Computed values

Sr4Ca2Mn2TiGe3O18 [P-3] by r2SCAN -> largest atom-resolved magnetic moment 2.43 Bohr magnetons, μ0M 0.00 T, min(E_non-FM) − EFM -13 meV per magnetic atom
Ba2Fe2GeO7 [Cc] by r²SCAN+U -> largest atom-resolved magnetic moment 3.72 Bohr magnetons, μ0M 0.00 T, min(E_non-FM) − EFM -126 meV per magnetic atom
orthorhombic B4Fe3Ga [Pmmm] by r2SCAN -> largest atom-resolved magnetic moment 2.30 Bohr magnetons, μ0M 0.92 T, absolute spin polarisation at the Fermi level 2 %, min(E_non-FM) − EFM 18 meV per magnetic atom
monoclinic CuGeO3 [C2/m] by r²SCAN+U+rVV10 -> largest atom-resolved magnetic moment 0.74 Bohr magnetons, μ0M 0.00 T, min(E_non-FM) − EFM -12 meV per magnetic atom